Within HSE06 on r²SCAN geometries, an O atom (bonded to 1 In, 1 Ga and 2 Zn; 3.51 Å from the defect) at interstitial H (charge -1; as a hydroxyl; nearest metals Zn at 2.4 Å, Zn at 2.4 Å, Zn at 2.5 Å, Zn at 2.5 Å and Ga at 2.6 Å) in a-InGaZnO4 at a low density of 4.75 g/cm³ (remark: such values missed their lab check; a learned potential made the glass; it may ionize in a larger cell; metals trap two of the electrons, and in HSE06 such forms are almost never as stable as charge +1; the sign means little, as η is near 1) is found to have a ¹⁷O NMR quadrupolar coupling parameter C_Q of 3.45 MHz.